DFT results

- amorphous In-Ga oxide (In:Ga = 1:5), O atom (bonded to 1 In and 2 Ga at 1.81 to 2.10 Å), defect-free, quenched sample 7: r²SCAN (remark: such values missed their lab check; a learned potential made the glass) quadrupole coupling C_Q of ¹⁷O 4.95 MHz, field-gradient asymmetry η 0.26
- amorphous In-Ga oxide (In:Ga = 1:2), O atom (bonded to 2 In and 1 Ga; to 2 In and 2 Ga without the defect; 2.67 Å from the defect) at interstitial H (charge +1; as a hydroxyl; nearest metals Ga at 2.4 Å, In at 2.6 Å, In at 2.7 Å, In at 2.9 Å and Ga at 3.1 Å): r²SCAN (remark: such values missed their lab check; a learned potential made the glass) quadrupole coupling C_Q of ¹⁷O 4.92 MHz, field-gradient asymmetry η 0.14